formula & symmetry & functional & volume [Å³ per atom] \\
\hline
Ca2Pd2Sn & C2/c & r²SCAN & 22.8 \\
Na$_2$O$_8$P$_2$U & P$\bar{3}$ & r2SCAN+U & 14.8 \\